Calculated properties

Formula, Space group, Functional, Remark, Result, expt.
(10-1) monoclinic AlNiO2 surface, "C2/m, no. 12", "PET-MAD, on structures that it relaxed and DFT didn't", "on (10−1), O next to Ni, H to O", "barrier to splitting gaseous H2O by a learned potential, which relaxed the structures 0.21 eV; barrier to splitting adsorbed H2O by a learned potential, which relaxed the structures 0.89 eV; transition-state energy for splitting H2O by a learned potential, which relaxed the structures 0.21 eV; energy of H2O's fragments side by side by a learned potential, which relaxed the structures 0.20 eV", -
Lu5Tl4B8, R-3m, r²SCAN+rVV10, -, volume 15.6 Å³/atom, -
(100) cubic MgMo2O4 surface, "Fd-3m, no. 227", r²SCAN+U, -, ionization energy 4.00 eV, -
CaY2ThTe6, P-31m, r²SCAN+rVV10, -, calculated least direct gap 1.97 eV, -
orthorhombic N4SiSnZn2, "Pmn21, no. 31", r²SCAN, -, energy of formation -0.51 eV/atom, -
LaRuSnH, Pnma, r²SCAN, -, volume 18.4 Å³/atom, -
alpha-MnAs, P63/mmc, r²SCAN, -, density 6.21 g/cm³; energy above competing phases -66 meV/atom; cohesive energy 3.50 eV/atom; states at Fermi level 0.40 per eV per atom, density = 6.18 g/cm³
rhombohedral GeScTe3, "R-3, no. 148", r²SCAN+D4, -, energy of formation -0.78 eV/atom, -
trigonal F6GaHgLi, "P-31c, no. 163", HSE, -, calculated band gap 4.77 eV, -
(10-11) rhombohedral CuTe surface, "R-3m, no. 166", r²SCAN+D4, -, work function 4.92 eV, -
triclinic As6CaO24Th4, "P1, no. 1", r²SCAN, -, energy of formation -2.48 eV/atom, -
BePdSe2, P42/mmc, r²SCAN, -, net moment 0.00 μB/atom, -